## monoclinic zirconia [P21/c, No. 14], complex of Ge substituting for Zr and La substituting for Zr (GeZr–LaZr), charge 0, spin 1/2, about C1 symmetry, nucleus: Zr with 7 O at 2.02 to 2.37 Å, 2.13 Å from the atom with the most spin
PBEsol on HSE06 geometries results
remark: a lower, rearranged state exists; the isotropic part is numerically unsure by about 3 MHz; the isotropic part lacks core polarization
⁹¹Zr isotropic hyperfine coupling constant: 9.15 MHz